DFT results

monoclinic cesium protactinium oxide CsPaO3(001) (C2/m) was studied in r2SCAN+rVV10, where its ionization energy equals 4.2 eV.